Computed values

1. RuLaCa2O6 (space group R-3, rhombohedral): PBEsol (remark: not the ground state; doubtful) hole mass (harmonic mean over directions) 2.620 m_e
2. Hg2Mg2STe3 (space group Pmm2, orthorhombic): r2SCAN hole mass (harmonic mean over directions) 0.254 m_e
3. AsAl2BN4 (space group Cm, monoclinic), under 4 GPa: PBEsol hole mass (harmonic mean over directions) 0.979 m_e
4. AlGaInAs3 (space group Cm, monoclinic), -1% strain applied along the [001] axis: PBEsol hole mass (harmonic mean over directions) 0.098 m_e, energy relative to the unstrained cell 0.503 meV/atom, uniaxial stress, positive in tension -0.630 GPa
5. Sn3HfO8 (space group C2/m, monoclinic), (001)-plane biaxial strain: +1.6%: PBEsol hole mass (harmonic mean over directions) 1.601 m_e, energy relative to the unstrained cell 4.877 meV/atom, mean in-plane stress, positive in tension 4.078 GPa
6. YInN2 (space group P3m1): r2SCAN (remark: doubtful) hole mass (harmonic mean over directions) 1.652 m_e
7. MgHgZnS3 (space group P3m1): PBEsol hole mass (harmonic mean over directions) 0.328 m_e
8. MgZrTa2O8 (space group Cm): PBEsol (remark: doubtful) hole mass (harmonic mean over directions) 1.492 m_e
9. TlAgTeO3 (space group Iba2, orthorhombic), shear strain of +3.38% between the [100] and [010] directions: r2SCAN hole mass (harmonic mean over directions) 4.009 m_e
10. Hf2SrPbO6 (space group Pmm2, orthorhombic): r2SCAN (remark: doubtful) hole mass (harmonic mean over directions) 1.789 m_e
11. Ga2AsP (space group Cm), +2% uniaxial strain along [001]: PBEsol hole mass (harmonic mean over directions) 0.160 m_e, energy relative to the unstrained cell 3.981 meV/atom, uniaxial stress, positive in tension 3.086 GPa
12. Al2GaScSe6 (space group R3, rhombohedral): r2SCAN hole mass (harmonic mean over directions) 0.859 m_e
13. InAlN2 (space group P3m1): optB86b-vdW hole mass (harmonic mean over directions) 0.403 m_e
14. ordered Hf0.4Zr0.6O2 (space group R-3m, rhombohedral), (11-20)-plane biaxial strain: +3%: PBE hole mass (harmonic mean over directions) 0.723 m_e, energy relative to the unstrained cell 22.45 meV/atom, mean in-plane stress, positive in tension 10.75 GPa
15. Si3CO8 (space group C2, monoclinic), (001)-plane biaxial strain: -1.5%: PBE+D3 hole mass (harmonic mean over directions) 2.140 m_e
16. ferroelectric orthorhombic HfO2, +1.6% strain applied along the [010] axis: SCAN hole mass (harmonic mean over directions) 1.825 m_e
17. SnCd2MgO4 (space group Amm2, orthorhombic), -1% strain applied along the [010] axis: r²SCAN+D3(BJ) hole mass (harmonic mean over directions) 0.666 m_e, energy relative to the unstrained cell 0.380 meV/atom, uniaxial stress, positive in tension -0.696 GPa
18. CsPbClI2 (space group Pmmm), at 4 GPa: PBEsol hole mass (harmonic mean over directions) 0.352 m_e
19. Zn4SnGeSi2N8 (space group P1): vdW-DF-cx hole mass (harmonic mean over directions) 0.628 m_e
20. beta-Li3AsO4, (001)-plane biaxial strain: +1.5%: r²SCAN+D4 (remark: doubtful) hole mass (harmonic mean over directions) 2.977 m_e
21. NbBiSn2O6 (space group Pmm2, orthorhombic): r²SCAN+rVV10 (remark: doubtful) hole mass (harmonic mean over directions) 0.831 m_e
22. ordered Ti0.5Zr0.5O2 (space group Pmmn, orthorhombic), in the HfZrO4 lattice: LDA (remark: doubtful) hole mass (harmonic mean over directions) 1.485 m_e
23. ordered GaSe0.5S0.5 (space group P6_3mc, hexagonal), +1.5% biaxial strain in (0001), no Poisson relaxation: revPBE+D3 hole mass (harmonic mean over directions) 0.315 m_e, energy relative to the unstrained cell 3.779 meV/atom, mean in-plane stress, positive in tension 1.799 GPa
24. ordered Sc2Se1.5Te1.5 (space group C2, monoclinic): PBEsol hole mass (harmonic mean over directions) 0.367 m_e